Computed values

We ran HISS + one-dimensional multiphonon theory with HSE06 coupling on silicon-site mercury in 4H-SiC [P6_3mc, No. 186] (on the hexagonal site of Si, net spin 1 μB at charge -1 and 0 μB at charge -2) (remark: from an extrapolated curve; other routes probably dominate; such values missed their lab check badly, and real capture can be far faster) and found that its σp(T = 300 K) for direct multiphonon capture of a hole at a defect of charge -2 is 4.8e-22 cm².
We ran HSE06 + one-dimensional multiphonon theory on an interstitial carbon atom in quartz (SiO2) [P3_221, No. 154] (net spin 1 μB at charge +1 and 0 μB at charge 0) (remark: one charge is never the lowest (negative U); the same atoms are lower as another defect; such values missed their lab check badly, and real capture can be far faster) and found that its σp(T = 300 K) for direct multiphonon capture of a hole at a defect of charge 0 is 1.5e-19 cm², its σp(T = 150 K) for direct multiphonon capture of a hole at a defect of charge 0 is 1.4e-19 cm², its σp(T = 450 K) for direct multiphonon capture of a hole at a defect of charge 0 is 2.5e-19 cm², its direct multiphonon hole capture coefficient at 300 K for the defect in charge state 0 is 8.6e-13 cm³/s and its local Arrhenius activation energy of the cross-section for capturing a hole at charge 0, near 300 K is 0.02 eV.
When gallium-site lead in hexagonal GaN (net spin 0 μB at charge +1 and 1 μB at charge 0) is calculated with DD-r2SCAN + one-dimensional multiphonon theory with HSE06 coupling (remark: from an extrapolated curve; near or past the s-wave limit, so it only shows fast capture; such values missed their lab check badly, and real capture can be far faster), the direct multiphonon electron capture cross-section at 300 K, charge state +1 is 1.7e-12 cm².
When silicon-site rhenium in β-Si3N4 (net spin 0 μB at charge -1 and 1 μB at charge -2, in a metastable form at charge -1) is calculated with DD-r2SCAN + one-dimensional multiphonon theory with HSE06 coupling (remark: one charge is never the lowest (negative U); other routes probably dominate; such values missed their lab check badly, and real capture can be far faster), the σp(T = 300 K) for direct multiphonon capture of a hole at a defect of charge -2 is 6.1e-23 cm².
When aluminum-site phosphorus in corundum (Al2O3) (net spin 1 μB at charge +1 and 0 μB at charge 0) is calculated with DD-r2SCAN + one-dimensional multiphonon theory with HSE06 coupling (remark: one charge is never the lowest (negative U); from an extrapolated curve; other routes probably dominate; such values missed their lab check badly, and real capture can be far faster), the direct multiphonon electron capture cross-section at 300 K, charge state +1 is 8.7e-20 cm².
When oxygen-site tellurium in m-HfO2 (on the O site with 4 Hf neighbours at a mean 2.20 Å, net spin 1 μB at charge +5 and 0 μB at charge +4, in a metastable form at charge +4) is calculated with r2SCAN + one-dimensional multiphonon theory with HSE06 coupling (remark: it has rearranged away from the named sites; one charge is never the lowest (negative U); an unsure charge correction; the host also self-traps holes; the repulsion is overstated; such values missed their lab check badly, and real capture can be far faster), the σp(T = 300 K) for direct multiphonon capture of a hole at a defect of charge +4 is 2.4e-24 cm².
We ran r2SCAN + one-dimensional multiphonon theory with HSE06 coupling on a substitutional tin dopant paired with interstitial silicon in diamond cubic Si (net spin 0 μB at charge +2 and 1 μB at charge +1) (remark: one charge is never the lowest (negative U); from an extrapolated curve; other routes probably dominate; near or past the s-wave limit, so it only shows fast capture; such values missed their lab check badly, and real capture can be far faster) and found that its direct multiphonon electron capture cross-section at 300 K, charge state +2 is 7.9e-13 cm².
We ran DD-r2SCAN + one-dimensional multiphonon theory with HSE06 coupling on gallium-site antimony in Ga1 In1 O4 Zn1 [P2/m, No. 10] (with its cations ordered, net spin 0 μB at charge +2 and 1 μB at charge +1) (remark: one charge is never the lowest (negative U); from an extrapolated curve; near or past the s-wave limit, so it only shows fast capture; such values missed their lab check badly, and real capture can be far faster) and found that its direct multiphonon electron capture cross-section at 300 K, charge state +2 is 4.3e-12 cm².